DFT results

rev-vdW-DF2 predicts that ZrNbMo4S12 (#8) (remark: doubtful: it includes the strain energy of another functional's geometry) has a mixing energy relative to NbMo2S6 and ZrMo2S6 in the Cm structure of 2.784 meV per atom.